| Compound | Symmetry | System | Functional | Result | expt. |
|---|---|---|---|---|---|
| KFeF4 | Cmcm | (010) surface | the study of adsorption in HSE06+D4 (starting from r²SCAN's structures) | adsorption energy E$_{ads}$ of CO calculated using HSE06 with the D4 dispersion correction -0.23 eV | - |
| Zr2Ga | I4/mcm | - | r2SCAN meta-GGA | shear modulus of elasticity 60 GPa; E 152 GPa | - |
| Sr$_{3}$Ga$_{2}$O$_{6}$ | R$\bar{3}$ | - | PBE0 | volume 16.2 Å^3/atom | - |
| NbCuSi | P4/nmm | - | r2SCAN meta-GGA | volume 13.9 Å^3/atom | - |
| CeTc4P2 | Cmmm | - | r2SCAN meta-GGA | magnetic moment 0.00 Bohr magnetons per atom | - |
| double perovskite CaMnTi$_{2}$O$_{6}$ | P4$_{2}$mc | - | r²SCAN+U | equilibrium morphology flatness 1 | - |
| MnIr$_{5}$ | C2/m | - | r2SCAN meta-GGA | magnetic moment 0.00 Bohr magnetons per atom | - |
| MoOsBe | Pnma | - | r2SCAN meta-GGA | formation enthalpy -0.15 eV atom⁻¹ | - |
| anti-bixbyite Mg$_{3}$N$_{2}$ | - | - | derived from HSE06, and from the study of doping limits (r²SCAN, against HSE06's band edges) | Fermi energy range ΔE$_{F}$ between the two doping limits 3.30 eV | - |
| LaPtSi$_{2}$(111) slab | Cmcm | - | r2SCAN meta-GGA | surface formation energy 1.31 J/m² | - |
| BaW$_{2}$O$_{6}$(111) slab | C2/m | - | r2SCAN meta-GGA | surface formation energy 0.63 J/m² | - |
| TaRhGa(0001) slab | P$\bar{6}$2m | - | r2SCAN meta-GGA | surface formation energy 2.21 J/m² | - |
| Mg$_{2}$HgTe$_{3}$ | Cc | - | HSE06+D3 | formation enthalpy -0.70 eV atom⁻¹ | - |
| YTc$_{4}$P$_{2}$ | Cmmm | - | r2SCAN meta-GGA | shear modulus of elasticity 125 GPa; E 310 GPa | - |
| Pr$_{2}$Ti$_{3}$O$_{8}$Cl$_{2}$ | Pbcn | - | r2SCAN meta-GGA | volume 14.6 Å^3/atom | - |
| tau-MnAl | - | - | r2SCAN meta-GGA | largest atom-resolved magnetic moment 3.16 μB; magnetization 0.00 T; magnitude of the spin polarisation of the Fermi-level density of states 0.00 %; FM stabilisation energy against the most favourable competing order -47 meV per magnetic atom | MnAl (phase not stated): saturation magnetisation 0.704 T; MnAl (τ, P4/mmm): ordered moment 1.94 μB (for Mn) |